{"compound": "HfZrSe2Te2", "space_group": "P3m1", "system": "neutral Zr vacancy (site 1 of 2), 48-atom cell", "method": "r2SCAN-L", "remark": "doubtful: the cell, or its vacuum, may be too small for this result", "DOS near E_F (about ±0.4 eV) [states/eV per atom]": 0.222}
{"compound": "Ti₂CoAl₂", "space_group": "I4mm", "system": "Ti_Co× center, periodic cell with 25 atoms", "method": "vdW-DF3-opt1", "DOS near E_F (about ±0.4 eV) [states/eV per atom]": 0.890}
{"compound": "TiNbSi₄", "space_group": "C2/m", "system": "V_Nb× center, periodic cell with 36 atoms", "method": "DFT (r2SCAN)", "DOS near E_F (about ±0.4 eV) [states/eV per atom]": 0.299}
{"compound": "RuNi₄", "space_group": "Immm", "system": "(001) face, thickness t = 6.2 Å", "method": "DFT (r2SCAN)", "DOS near E_F (about ±0.2 eV) [states/eV per atom]": 1.109}